Computed values

At the GGA-PBE level, B1 AlN shows a calculated VBM–CBM gap of 4.42 eV. Measurements on AlN (hexagonal, P63mc) find a band gap of 5.9 eV (293 K).